formula & symmetry & method & excess enthalpy over a mechanical mixture of I4/mmm Sr₃Ti₂O₇ and I4/mmm Ba₃Ti₂O₇ [meV per atom] \\
\hline
orthorhombic Ba₂O₇SrTi₂ & Cmmm & hybrid DFT (HSE06) & 8.703 \\